gas-phase reaction WF6 + Si(OOH)(OSiH3)3 → W(OOSi(OSiH3)3)F5 + HF, second reactant: a molecular model of a hydroperoxide; surface modeled: silica | ωB97M-V//ωB97X-D3(BJ) | κ_Eck at 100 °C for the highest-lying TS: 1
1,3-cyclohexadiene on Ru(0001) at a precoverage of 7.9×10¹⁴ CO cm⁻², 1.02 nm² cell, chd: 1,3-cyclohexadiene | rev-vdW-DF2 (remark: this method missed its lab check on clean surfaces) | adsorption energy E_ads (negative = bound): -1.83 eV | adsorption energy penalty vs. the clean surface (positive = weaker binding): 0.64 eV
bare (111)-oriented iridium surface, ordered monolayer of the thiol C12H10S (R-SH → RS* + ½ H2, R = biphenyl-4-yl), 4.49 molecules per nm², 2 per cell | r²SCAN+rVV10 on rev-vdW-DF2 geometries (remark: not checked against measurements; a thicker slab probably binds a little more strongly) | energy of reaction per attached molecule starting from the unfunctionalised substrate and the gas (negative if downhill): -2.29 eV
monoclinic HfO2 (space group P21/c), S on O's site next to Sr on Hf's site, charge +1, spin 1/2, on the O site with 3 Hf at a mean 2.08 Å, about C1 symmetry, nucleus: Hf with 6 O at 2.02 to 2.21 Å and 1 S at 2.49 Å, 2.49 Å from the atom with the most spin | r²SCAN on HSE06 geometries (remark: this charge is never the stable one) | local spin population from Voronoi analysis: 0.001 electrons
aqueous cleavage of the Zn-O bond of Zn(OH)(H2O)2-OZn(OH)(H2O)2 (a cluster model of an oxide of In, Ga, Zn or Sn, such as IGZO or ITO) by water (helped by NH3), 3 further explicit waters, etchant at 1 mol/L, hydrolysis | r²SCAN-D4/SMD//B3LYP-D4 (remark: this method missed its lab check; includes the metal's uptake of water; the metal may hold too few waters; forms with a further bridge, which can be much lower, were left out) | Gibbs energy of the activated complex for zinc–oxygen bond rupture minus that of the isolated reactants at 25 °C: 3.5 kJ/mol
CF2 on the Si(100)-(2×1):Br surface, one Br on every dimer atom, coverage 0.85 per nm², reacted: its C on 2 Si, inserted into a surface bond, and in the surface 1 Si-Si bond opened | rev-vdW-DF2//r²SCAN+rVV10 (remark: not checked against measurements; other products may be lower) | E_ads for reactive adsorption from the gas phase (negative if exothermic): -1.55 eV
monoclinic ZrO2 (space group P21/c), Tc on Zr's site, charge -3, spin 1, about C1 symmetry, nucleus: O with 1 Tc at 1.98 Å and 2 Zr at 1.99 to 2.11 Å, 1.98 Å from the atom with the most spin | DFT-HSE06 (remark: this charge is never the stable one; the ground state is unsure) | ¹⁷O A-tensor eigenvalue of smallest magnitude: -3.86 MHz | ¹⁷O HFC principal value Aii (second largest in magnitude): 4.19 MHz | largest-magnitude principal value of the ¹⁷O hyperfine tensor: -7.63 MHz | core contribution to the ¹⁷O Fermi contact term: 4.32 MHz
YF3(010) slab, ligand transfer F* + HCl → Cl* + HF, which hands Cl to a top Y atom (originally bonded to 8 F), 1.66 nm² cell | HSE06-D3(BJ)//r²SCAN+rVV10 (remark: not checked against measurements) | adsorption energy before reaction (negative if bound): -0.47 eV | reaction energy from the separated reactants to the separated products: 0.00 eV | energy of reaction from the isolated reactants to the adsorbed products, without desorption: -0.35 eV | product desorption energy: 0.35 eV
bare (110)-oriented molybdenum surface, surface Mo atom (bonded to H and 10 Mo, and to C of the adsorbate; 0.1 Å above the adsorbate-free surface's top heavy atom) beside intact adsorbed Ta(NtBu)(NEt2)3, coverage 0.65 per nm² | r²SCAN+rVV10 | Mo–H bond length: 2.09 Å | smallest bond length d(Mo–Mo): 2.69 Å | longest Mo-Mo bond distance: 3.16 Å | distance from surface Mo to the bonded C atom of the adsorbate: 2.58 Å
SiO2(101) (α-cristobalite, 4.9 single silanols/nm²), band of the bend of OH bonded to Si (mixed with the Si-O stretch of OH bonded to Si; motion of the slab's own bonds; the 2nd highest in wavenumber of 3 such; one mode per cell) at the reacting site after the step Ge-O-H* + HfCl4 → Ge-O-HfCl3* + HCl (earlier: GeCl4 binds at O-H and loses Cl as HCl, then H2O replaces the grafted group's Cl with OH, releasing HCl (three times)), 1.6 nm² cell | DFT-PBEsol (remark: not checked against measurements; the product may have lower forms; rough, from few k-points) | in-plane IR intensity per cell (x + y): 31 km/mol
bare monoclinic WO3(001), etch step F2(g) → F (on 1 O) + F (on 1 W) (F2 breaking its F-F bond), 1.08 nm² cell | transition-state theory on r²SCAN+rVV10 (remark: not checked against measurements; a lower path may exist) | log10 of the reaction rate per free site (s⁻¹) from the gas at 1 Torr and 25 °C: 4.9 | log10 of the reaction rate per free site (s⁻¹) from the gas at 1 Torr and 250 °C: 3.6 | log10 of the reaction rate per free site (s⁻¹) from the gas at 1 Torr and 600 °C: 3.1 | log10 of the unimolecular rate constant in s⁻¹ at 25 °C, adsorbed state to transition state: 9.7 | log10 of the unimolecular rate constant in s⁻¹ at 250 °C, adsorbed state to transition state: 10.3 | log10 of the unimolecular rate constant in s⁻¹ at 600 °C, adsorbed state to transition state: 10.7
gas-phase ligand exchange between RuCl2(CO)3 and Al(CH3)3 to form Ru(CH3)Cl(CO)3 and Al(CH3)2Cl | PBE0-D3(BJ)//ωB97X-D3(BJ) (remark: not checked against measurements) | 298 K reaction enthalpy: -83.9 kJ/mol
a free-standing (110) film of 4 cation layers cut from α-PbO2-type (Pbcn) GeO2, indexed on a 4.3 × 5.3 × 4.8 Å cell, with 2 H2O taken up on each face per 33 Å² cell | r²SCAN+rVV10 (remark: not checked against measurements; sensitive to the arrangement of H) | absolute value of the vacuum-level discontinuity across the film: 0.00 eV | ionisation potential shift relative to the clean slab (measured from the bulk valence band maximum, averaged over the two faces): -0.53 eV
a-In–Ga–Zn–O with cation ratio In:Ga:Zn = 1:4:1, metal with a share of the trapped electrons at an O vacancy (charge 0) | DFT-r2SCAN (remark: such values missed their lab check; a learned potential made the glass; some sites include a lasting rearrangement of the glass) | highest gallium-71 quadrupolar coupling magnitude C_Q across 44 sites where the atom is gallium: 35.5 MHz | 1σ site-to-site scatter of the unsigned ⁷¹Ga quadrupole coupling C_Q (e²qQ/h) for 44 sites where the atom in question is Ga: 6.6 MHz | average magnitude of ⁷¹Ga C_Q in GaO_3 environments (34 sites): 22.8 MHz | average magnitude of ⁷¹Ga C_Q in GaO_4 environments (10 sites): 14.2 MHz
gaseous Al2(NHtBu)2(NMe2)4 in the saturated vapor over solid Al2(NHtBu)2(NMe2)4, molecular crystal, space group P21/c, 2 formula units per primitive cell | PBE0-D4//rev-vdW-DF2 (remark: the same calculation in rev-vdW-DF2 missed its lab check on differences between like compounds; melting and decomposition are ignored; this method overstates metal-organics' vapor pressures, on average over tenfold) | mole fraction in the saturated vapor at a total pressure of 1 Torr: 1
a-Al2O3/a-SiO2 stack, O atom (bonded to 1 Si at 1.69 Å and 2 Al at 1.85 to 1.94 Å; 4.7 Å from the defect's centre; 0.8 Å into the amorphous Al2O3 from the interface) at an O vacancy (charge +1; spin moment 1 μB; 2.6 Å into the amorphous Al2O3 from the interface) in a stack | DFT-HSE06 (remark: one small model of the interface) | net charge on O from ground-state IAO population analysis: -0.87 e
the reaction RhO(CH2CHCH2)* → Rh(CH2CHCH2)* + O* on Rh(100) | harmonic transition-state theory on rev-vdW-DF2 (remark: this method missed its lab check on barriers) | log10 of the rate constant of the forward reaction in s⁻¹ at 200 °C: 11.0 | log10 of the rate constant of the forward reaction in s⁻¹ at 300 °C: 11.4 | log10 of the rate constant of the forward reaction in s⁻¹ at 400 °C: 11.7 | log10 of the backward rate constant in site⁻¹ s⁻¹ at 300 °C and unit coverages: 10.2
polar-face SiO2/4H-SiC structure with one Si atom near the interface replaced by Al, 5.9 Å into the 4H-SiC from interface 1, the Si face, (0001), of 4H-SiC against SiO2, at a site bonded to 4 C | TASK (remark: one site in one model; shallow levels aren't counted) | stable charge state q at EF = EV (4H-SiC): 0.00 e | thermodynamically stable charge state with the Fermi level at the 4H-SiC CBM: -1 e
polar Pca2₁ phase of ZrO2 with 6.25 cat.% Sn, clamped to the polar phase's (111) plane at -2% biaxial strain, in its own lowest orientation, one quasi-random Zr30Sn2O64 cell | r²SCAN+rVV10 | mean net Bader charge of Sn: 2.61 e | mean net Bader charge of Zr: 2.69 e | mean net Bader charge of O: -1.34 e
wurtzite GaN (space group P63mc), Au on Ga's site, charge +1, spin 3/2, about C3v symmetry, nucleus: N with 4 Ga at 1.94 to 1.95 Å, 4.92 Å from the atom with the most spin, mean of 3 alike | DFT-HSE06 | ¹⁴N A-tensor eigenvalue of smallest magnitude: 0.39 MHz | nitrogen-14 hyperfine interaction tensor eigenvalue with the middle absolute value: 0.41 MHz | A(¹⁴N) principal value (largest in magnitude): 1.81 MHz | core-polarization contribution to the ¹⁴N isotropic hyperfine coupling constant: -0.43 MHz
gas-phase dissociative ionization e⁻ + MgCp(vinyl) → MgCp⁺ + C2H3 + 2 e⁻ | PBE0-D3(BJ)//ωB97X-D3(BJ) (remark: not checked against measurements) | Eth (thermochemical, 0 K): 9.54 eV
gaseous RuH(CH2CHCHCH2)(SiHCl2)(CO)2 | ωB97X-D3(BJ) (remark: a species has a lower, rearranged form) | μ_tot: 3.83 D
gaseous AlH(OMe), name: hydrido(methoxo)aluminium | binary-encounter-Bethe (BEB) theory on G0W0 levels//ωB97X-D3(BJ) (remark: not checked against measurements) | total cross section for ionization by electron impact at 10 eV: 0.339 Å² | total cross section for ionization by electron impact at 12 eV: 0.767 Å² | total cross section for ionization by electron impact at 15 eV: 1.85 Å² | total cross section for ionization by electron impact at 20 eV: 3.81 Å² | total cross section for ionization by electron impact at 30 eV: 6.39 Å² | total cross section for ionization by electron impact at 50 eV: 8.29 Å²
wurtzite ZnO (space group P63mc), Ba on Zn's site, neutral | r²SCAN + T-matrix (remark: not checked against measurements) | lowest frequency of resonant phonon scattering, identified from phase shifts, sharp or broad: 1.6 THz
SnSSe over SnS2 (Se, Sn and S planes from the bottom up) under AbC AcB-to-AbC BaC sliding, sites lettered from the bottom, anions in capitals, strained to a common lattice | rev-vdW-DF2 (remark: not checked against measurements) | lattice constant: 3.715 Å | change in the electrostatic potential jump, upper minus lower vacuum: -42.5 mV | magnitude of ΔP_2D/2 on switching (out-of-plane dipole per unit area): 0.188 pC/m
decomposition of chemisorbed or physisorbed CH3CCH to surface-bound CH3CC and H on Hf/N-terminated HfN(100) | r²SCAN+rVV10//rev-vdW-DF2 (remark: the same calculation in rev-vdW-DF2 missed its lab check) | activation barrier relative to the adsorbed reactant: 0.96 eV | ETS − E(gas-phase reactant): -1.14 eV
an As dangling bond (backed by two Ga and one As) near the interface of Al2O3 on As-terminated GaAs(001), 1.2 Å into the GaAs from interface 1, the upper As-terminated (001) face of GaAs against Al2O3, total charge -1, reaction: As-H + H in a bond of the channel → bare As + H2 | DFT-HSE06 (remark: one path at one site in one model; the bonds that change differ from those named; not checked against measurements) | reaction energy, ΔE: 0.09 eV
niobium carbide NbC (space group Fm-3m, no. 225), Ga dissolved, rich limits set by the pure elements or spontaneous vacancies, ignoring other compounds | DFT-r2SCAN (remark: this method missed its lab check; this route is in doubt) | Q (V_Nb mechanism, equilibrium, Nb-rich, from the most stable site): 7.30 eV | activation energy for C-vacancy-mediated diffusion at equilibrium under Nb-rich conditions, referenced to the most stable site: 3.72 eV | activation energy for Nb-vacancy-mediated diffusion at equilibrium under C-rich conditions, referenced to the most stable site: 7.24 eV | Q (V_C mechanism, equilibrium, C-rich, from the most stable site): 3.90 eV
vacant O site near the junction of HfO2 with the (001) surface of Ge, 1.1 Å into the amorphous HfO2 from interface 2, the lower (001) face of Ge against HfO2, at a site bonded to 1 Ge + 1 Hf | DFT-r2SCAN (remark: one site in one model; one charge is only metastable; includes a wider rearrangement of the stack; a nearby site is lower; a lower state of another sort isn't counted; not converged with the cell's size; the same calculation in HSE06 missed its lab check) | E(0/-1) − EV, with EV of Ge: 1.57 eV
bare (0001)-oriented β-Si3N4 surface, C atom (in C5HF6O2; bonded to 3 F and C; one of 2 alike) of reacted hexafluoroacetylacetone (enol) (split into C5HF6O2 (on N and Si) and H (on N)), coverage 0.67 per nm² | PBEsol ΔSCF on r²SCAN+rVV10 geometries (remark: its lab check passed, but had no case like this; the surface is metastable, as it has a lower form; other products may be lower) | C 1s core-level binding energy (CLBE, from the surface's pre-adsorption vacuum level, aligned to one measured peak): 297.01 eV
MgZnO2 (Pmc21) with 3.12% of the O sites occupied by Cl (1.3×10²¹ cm⁻³), ordered alloy, periodic array of neutral dopants, site beside 2 Mg and 2 Zn, at the undoped r2SCAN lattice, site symmetry m | DFT-r2SCAN (remark: not checked against measurements; another form is close in energy, and other methods may prefer it) | average Cl nearest-neighbor distance: 2.412 Å | shortest bond length around Cl: 2.382 Å | maximum nearest-neighbor (NN) distance d_max of Cl: 2.495 Å | off-site displacement of the chlorine atom: 0.11 Å | mean undoped-host bond length at the substitution site: 1.977 Å | mean linear eigenstrain of the cell: 0.776 %
titanium nitride TiN (space group Fm-3m, no. 225), C at a vacancy trap on the Ti sublattice, C next to 1 N, host N displaced off the lattice sites, including the vacancy's formation, C taken from diamond, removed Ti referred to the pure element | PBEsol on rescaled r²SCAN geometries (remark: not checked against measurements) | solution energy without ZPE correction: 8.11 eV